First-principles data

crystal, system, method, remark, result
the aqueous cleavage of the Si-O bond of Si(OH)3-OB(OH)3⁻ (a cluster model of borosilicate glass) by water (helped by NH3), "3 further explicit waters, etchant at 1 mol/L, associative path", ωB97M-V/SMD//B3LYP-D4, "this method missed its lab check; in ωB97M-V/SMD it lies below a neighboring minimum, so is no barrier from that side", ΔG(separated reactants → TS2) at 25 °C (H transfer) 54.8 kJ mol⁻¹
aqueous cleavage of the Si-O bond of SiF₃-OSi(CH₃)₃ (a cluster model of a silylated oxide or low-k film) by water, associative reaction in pure water with 3 more waters included explicitly, ωB97M-V/C-PCM//B3LYP-D4, this method missed its lab check, "relative Gibbs energy of the pre-reactive complex (25 °C, separated reactants as zero) 34.1 kJ mol⁻¹; Gibbs free energy at 25 °C of adduct intermediate Int1 referenced to the infinitely separated reactants 31.0 kJ mol⁻¹; Gibbs free energy of the second intermediate (adduct) relative to the separated reactants at 25 °C 43.7 kJ mol⁻¹; Gibbs energy ΔG at 25 °C of the third intermediate (an adduct) referenced to infinitely separated reactants 33.6 kJ mol⁻¹; Gibbs free energy of the fourth transition state (Si-O bond cleavage) relative to the separated reactants at 25 °C 46.6 kJ mol⁻¹"
solid Mg(C8H20N2)(hfac)2 (C8H20N2 has SMILES CCN(CC)CCN(C)C), "molecular crystal, P21/c, Z = 4 (primitive cell), ordered model of the disordered structure", rev-vdW-DF2, this method missed its lab check on differences between like compounds; this functional's sublimation energies depend on the pseudopotentials, heat of sublimation at 298 K 117.1 kJ mol⁻¹
"ZnO(0001) (wurtzite, hydroxylated, 5.6 bridging OH/nm²)", "C atom (in C10H14InO4; bonded to O and 2 C; one of 4 alike) of the adsorbed product of the step O-H* + In(acac)3 → O-In(acac)2* + Hacac, surface coverage 0.92 nm⁻²", HSE06 ΔSCF on r2SCAN+rVV10 geometries, "its lab check passed, but had no case like this; the slab has an unscreened polarization field; the slab's own field lowers the top's lines by roughly 0.2 eV against the substrate's; the product may have lower forms; less sure, as electrons probably drifted into a level that the hole pulls down", "C 1s binding energy (referenced to the vacuum level of the adsorbate-free surface, calibrated to one measured line) 290.82 eV"